| Crystal | Space group | Functional | Result |
|---|---|---|---|
| GdTcRhSi2 | I-4m2 | r2SCAN meta-GGA | worst-axis ρ0λ 16.8 ×10⁻¹⁶ Ω m²; transport spin polarization Pt 40 % |
| AgNb3S6 | P6_3/mcm | r2SCAN meta-GGA | worst-axis ρ0λ 146 ×10⁻¹⁶ Ω m² |
| MoMnAs2 | Pmn2_1 | r2SCAN meta-GGA | worst-axis ρ0λ 59.6 ×10⁻¹⁶ Ω m²; transport spin polarization Pt -20 % |
| Ru4Rh4Pt | I4/mmm | r2SCAN meta-GGA | worst-axis ρ0λ 8.14 ×10⁻¹⁶ Ω m² |
| Nb2B | I4/mcm | r2SCAN meta-GGA | worst-axis ρ0λ 14.9 ×10⁻¹⁶ Ω m² |
| Cu5Au2Zn | I4/mmm | r2SCAN meta-GGA | worst-axis ρ0λ 9.52 ×10⁻¹⁶ Ω m² |
| La8SiTe4S3 | R-3m | r²SCAN+rVV10 | worst-axis ρ0λ 51.8 ×10⁻¹⁶ Ω m² |
| Mg2Rh3In2 | R-3m | r2SCAN meta-GGA | worst-axis ρ0λ 17.2 ×10⁻¹⁶ Ω m² |